a-InGaZnO4 (low density, 5.53 g/cc), Ga atom (bonded to 4 O at 1.83 to 1.92 Å), quenched sample no. 6, free of defects by DFT (r2SCAN) (remark: such values missed their lab check; a learned potential made the glass) → ⁷¹Ga quadrupolar coupling constant C_Q 21.9 MHz, ηQ 0.33